First-principles data

r2SCAN+rVV10 predicts that the band of the O-H stretch of weakly hydrogen-bonded OH bonded to Si (the lower in wavenumber of 2 such; one mode per cell) at the reacting site before the step O-H* + GaMe3 → O-GaMe2* + CH4 on hydroxylated α-cristobalite SiO$_{2}$(101) (single silanols, 4.9 OH/nm²) (1.6 nm² cell) has an average bond length for the stretching mode of 0.968 angstrom, a bond-parallel Cartesian force constant k$_{∥}$ between the two bonded atoms of 47.1 eV/Å² and a HB length (H...O) of 2.30 angstrom.
r2SCAN+rVV10 predicts that the band of the C-C stretch of CH bonded to two C and two Ru (mixed with the bend of CH bonded to two C and two Ru; C-C stretch of CH bonded to two C and Ru; one mode per cell) at the reacting site after the step RuCp2 → C10H9Ru* + H* (RuCp2 dissociates at a C-H bond of a ring) on O/Ru(0001) at θ = 1/4 ML, hcp hollow sites, (2×2) (1.0 nm² cell) (remark: the product may have lower forms) has an average bond length for the stretching mode of 1.474 angstrom, a bond-parallel Cartesian force constant k$_{∥}$ between the two bonded atoms of 18.6 eV/Å² and a relative contribution of the named vibration to the band of 21 %.
rev-vdW-DF2 predicts that the band of the Si-H stretch of SiH bonded to Ge and two Si (one mode per cell) at the reacting site after the step Ge2H6(g) → Ge2H5* + H* (at the two atoms of one dimer (bare Si and bare Ge)) on clean Si(001)-2×1 (2.4 nm² cell) (remark: the product may have lower forms) has an average bond length for the stretching mode of 1.506 angstrom.
rev-vdW-DF2 gives the band of the symmetric Ir-O stretch of O bonded to three Ir (one mode per cell) at the reacting site after the step RuO4 → RuO3* + O* on bare Ir(111) (1.0 nm² cell) (remark: the product may have lower forms) an average bond length for the stretching mode of 2.058 angstrom.